Crystal  Case  Functional  WBI(Ga–O_leaving)  Charge of the central Ga in Knizia's intrinsic atomic orbital scheme [e]  Partial charge on the leaving oxygen from intrinsic atomic orbital analysis [e]  Energy of the highest occupied molecular orbital [eV]  Energy of the lowest unoccupied molecular orbital (which may be diffuse) [eV]
Ga(OH)$_{2}$(H$_{2}$O)-OZn(OH)(H$_{2}$O)$_{2}$ (solvent: water)  dash indicates the target bond, before onset of attack  ωB97M-V/SMD//B3LYP-D4  0.54  1.37  -0.97  -10.347  0.293